* tetragonal ZrO₂, Mg interstitial (Mgᵢ): r2SCAN meta-GGA QTAIM charge of the Mg atom with the defect in the +2 charge state 1.72 e
* MgF2(110), top Mg atom (originally bonded to 5 F) carrying 2 Cl (the surface has 2 F fewer), 1.58 nm² cell: r²SCAN+rVV10 (remark: a state may be metastable) Bader atomic charge of Mg 1.78 e, net Bader charge of all ligands -1.68 e, displacement of the Mg atom away from the surface 0.11 angstrom, bond length from the Mg atom to its nearest bonded surface atom 1.94 angstrom, number of remaining Mg–surface bonds 4
* wurtzite AlN (P63mc), interstitial Mg: r2SCAN meta-GGA QTAIM charge of the Mg atom with the defect in the +2 charge state 1.67 e, QTAIM charge of the Mg atom with the defect in the 0 charge state 1.66 e
* bare GaN(11-20), reaction Mg (adatom) + Ga (top layer) → Mg (top layer) + Ga (adatom) (incorporation of an adatom), A = 1.14 nm² per surface cell: r²SCAN+rVV10 Bader charge of the Mg atom (as an adatom) 1.10 e, Bader charge of the Mg atom (in the top layer) 1.70 e
* MgCl₂ surface with (10-14) orientation, top Mg atom (originally bonded to 5 Cl) carrying 1 C2H5 (the surface has 1 Cl fewer), surface area of 1.56 nm² per cell: r²SCAN+rVV10 Bader atomic charge of Mg 1.73 e, net Bader charge of all ligands -0.82 e, displacement of the Mg atom away from the surface -0.02 angstrom, bond length from the Mg atom to its nearest bonded surface atom 2.42 angstrom, number of remaining Mg–surface bonds 4